Computed values

compound & symmetry & case & theory & remark & result \\
\hline
amorphous In-Ga-Zn oxide (In:Ga:Zn = 2:1:2) & - & Ga atom (neighbours O at 1.83, 1.94 and 1.95 Å; H at 1.55 Å; nearest metal Ga at 3.09 Å; 1.55 Å from the defect) at interstitial H (charge -1; as H on metal; nearest metals Ga at 1.6 Å, Ga at 1.9 Å, Zn at 3.1 Å, In at 3.1 Å and Ga at 3.4 Å) & HSE06 on r2SCAN geometries & such values missed their lab check; a learned potential made the glass; usually not the lowest form at this charge; includes a lasting rearrangement of the glass & gallium-71 quadrupolar coupling C_Q 23.5 MHz; η (EFG) 0.88 \\
amorphous In-Zn oxide (In:Zn = 1:3) & - & O atom (bonded to 1 In and 3 Zn; 3.46 Å from the defect) at an O vacancy (charge +2; the missing O was bonded to 4 Zn; nearest metals Zn at 1.8 Å, Zn at 1.9 Å, Zn at 2.0 Å, Zn at 2.1 Å and Zn at 3.0 Å) & r²SCAN & not checked against measurements; a learned potential made the glass; without the cell's charged background, about 0.2 eV higher per unit of positive charge; with the core hole its sign may differ & ΔE$_{B}$(O 1s, initial state) with respect to the pristine-film O average 0.81 eV; defect-induced initial-state shift in the O 1s binding energy of the same atom -0.11 eV \\
aqueous HF + H$_{3}$PO$_{4}$ etch step that breaks the Si-O bond of the SiO$_{2}$ model cluster Si(OSiH$_{3}$)$_{2}$(OH)-OH & - & associative reaction path, 1 M etchant as a preformed complex, 3 added explicit waters & r2SCAN-D4/SMD//B3LYP-D4 & this method missed its lab check & Gibbs free energy of activation ΔG‡ at 25 °C for the greatest climb from the reactants or any previously reached minimum 49.5 kJ/mol; base-10 logarithm of the per-bond Eyring rate in s⁻¹ at 25 °C and a pre-associated etchant concentration of 1 mol L⁻¹ 4.1 \\
silicon dangling bond back-bonded to three oxygen atoms near the interface of SiO$_{2}$ with Si$_{0.5}$Ge$_{0.5}$(001) coherently strained to Si & - & 3.6 Å into the amorphous SiO2 from interface 2, total charge 0, reaction: Si-H + NH3 → Si-NH2 + H2 & RPBE + transition-state theory with a kT/h prefactor & one path at one site in one model; the reactants have a lower arrangement; not checked against measurements & lg(k$_{f}$/s⁻¹), ZPE-corrected, at 125 °C 0.2; lg(k$_{f}$/s⁻¹), ZPE-corrected, at 400 °C 5.6 \\
O adsorbed on clean ZrN(100), coverage 2.4 nm⁻² & - & reaction H2O(g) → O(surface) + H2(g), 0.84 nm² surface cell & RPBE//r2SCAN+rVV10 & not checked against measurements; a rebuilt layer, which a real surface needn't reach & cumulative average reaction energy up to this coverage, starting from zero -0.72 eV \\
bixbyite dysprosium oxide & - & aluminum at an interstitial site ($\mathrm{Al_{i}}$), each chemical potential set to the energy per atom of the pure element & rev-vdW-DF2 with HSE06 band edges & a lower state may be missing; an unsure finite-size correction; the guest's 4f shell is frozen; not checked against measurements & E$_{form}$ (E$_{F}$ at midgap) -0.53 eV \\
monoclinic zirconia & - & nitrogen at an interstitial site ($\mathrm{N_{i}}$), total magnetic moment 1 μB for q = -2 and 0 μB for q = -3 & HISS & one charge is never the lowest (negative U); the carrier changes its orbital on the way; the host also self-traps holes; from an extrapolated curve; such barriers missed their lab check, and real ones can be far lower & classical hole capture barrier at charge -3 from the configuration coordinate diagram 0.54 eV \\
MFM capacitor at V = 0 (film: Pca21 Hf$_{0.5}$Zr$_{0.5}$O$_{2}$ (001), both electrodes: TiN (111) with Ti termination) & - & 8 cation planes (ordered alloy), rock-salt TiN under strain to fit the film, abrupt single-domain interfaces, polarization taken relative to cubic fluorite, top interface missing 1/6 O per outermost cation, polarized away from the top interface & r2SCAN+rVV10 & the same calculation in HSE06 missed its lab check; the film became distorted at an interface & electron Schottky barrier height with polarization pointing toward the interface 0.37 eV \\
aluminum nitride & - & sulfur-for-nitrogen substitution complexed with an oxygen-for-nitrogen substitution ($\mathrm{S_{N}}$–$\mathrm{O_{N}}$), charge +1, spin 1/2, about C1 symmetry, nucleus: Al with 4 N at 1.87 to 1.89 Å, 5.01 Å from the atom with the most spin & HSE06 & this charge is never the stable one & quadrupole coupling constant C$_{Q}$(²⁷Al) 1.58 MHz; quadrupole asymmetry parameter 0.87; ∫(ρ↑ − ρ↓) dV over the atom's Voronoi cell 0.011 electrons; l = 0 projected spin population in the atom's PAW sphere 0.003 electrons; p-orbital spin population in the atom's PAW sphere 0.004 electrons; integrated d spin density inside the atomic PAW sphere 0.001 electrons \\
scandium trialuminide & Pm$\bar{3}$m & V_Sc–Br complex, bromine absorbed from gaseous Br$_{2}$ at a site bordered by 12 Al, counting the cost of creating the vacancy by moving one Sc to its elemental phase & r2SCAN+rVV10 on rescaled r2SCAN geometries & not checked against measurements & energy of solution ΔE$_{sol}$ (ZPE not included) 4.17 eV; solution energy E$_{sol}$ with r²SCAN ZPE 4.18 eV \\
interstitial H near the interface of amorphous La2O3 on amorphous HfO2 & - & 1.2 Å into the amorphous La2O3 from interface 1, bonded to 1 O at charge +1, bonded to 3 La at charge -1 & HISS & one site in one model; includes a wider rearrangement of the stack; the H stays a proton, with its electrons on the stack's own atoms; not converged with the cell's size; the same calculation in HSE06 missed its lab check & U_eff (q = 0) -2.35 eV \\
gaseous Ga(NMe2)3 & - & name: tris(dimethylamido)gallium & binary-encounter-Bethe (BEB) theory on G0W0 levels//ωB97X-D3(BJ) & not checked against measurements & ionization rate constant K$_{iz}$ for Maxwellian electrons at T$_{e}$ = 2 eV 1.2e-15 m³/s; ionization rate constant K$_{iz}$ for Maxwellian electrons at T$_{e}$ = 3 eV 7.5e-15 m³/s; ionization rate constant K$_{iz}$ for Maxwellian electrons at T$_{e}$ = 5 eV 4.2e-14 m³/s; ionization rate constant K$_{iz}$ for Maxwellian electrons at T$_{e}$ = 10 eV 2.1e-13 m³/s \\
Ge diffusion along the Σ5 (210)[001] symmetric tilt grain boundary in fcc Ir & - & - & PBEsol & the same calculation in r2SCAN missed its lab check & energy of substitutional Ge above the most favourable Ge configuration there 0.00 eV; ΔE(Ge_Ir–V_Ir) vs. the lowest-energy Ge configuration there 1.31 eV; relative stability of the Ge interstitial/interstitialcy (energy above the lowest-energy Ge state there) 1.11 eV \\
clean rutile TiO$_{2}$(110) slab & - & ordered monolayer of the amine C4H11N (R-NH2 → RNH2*, R = butyl), 2.61 molecules/nm², 1 per cell & rev-vdW-DF2 & this kind of calculation missed its lab check; sensitive to the slab's thickness; such tilts were far too large & θ$_{tilt}$ of the chains (vs surface normal) 70 deg \\
t-Hf$_{0.5}$Zr$_{0.5}$O$_{2}$ (100) slab in vacuum (P42/nmc, 3 cation layers) & - & pristine surface, alternating planes of hafnium and zirconium, indexed using lattice parameters 3.6, 3.6 and 5.2 Å & r2SCAN+rVV10 & this method missed its lab check; the film left that phase as it relaxed, and what it became depends on the search & Δd_1,2/d$_{bulk}$ (cation layers counted from the higher-vacuum-level face) -9.9 %; Δd_2,3/d$_{bulk}$ (cation layers counted from the higher-vacuum-level face) -5.1 % \\
SnSSe (S-Sn-Se from the bottom) on SnSe$_{2}$ bilayer in AbC CbA stacking & - & stacking sequence read from the bottom up, capital letters denote anions, lattice-matched by strain & r2SCAN+rVV10 & not checked against measurements & energy measured from that of the AbC AcB stacking sequence 83.00 meV per unit cell; vertical separation between the closest atomic planes of neighboring layers 3.841 angstrom; potential step ΔV (upper minus lower vacuum) 319.5 mV \\